formula & space group & case & method & result \\
\hline
Sn4SiCGe4 & P1 & +1% biaxial strain in the (001) plane & GFN1-xTB (tight binding) & average volume per atom 23 Å³/atom \\
Pt2GeSn & Pmmn & - & r2SCAN+SOC & mean density of states in a window of roughly ±0.4 eV centred on E$_{F}$ 0.377 states/eV per atom \\
RuAuCu4 & Pmmm & - & DFT (PBEsol) & mean density of states in a window of roughly ±0.2 eV centred on E$_{F}$ 0.647 states/eV per atom \\
monoclinic C$_{7}$H$_{3}$IN$_{4}$ & P2$_{1}$ & at 1.5 GPa & rVV10 & calculated band gap 2.3 eV \\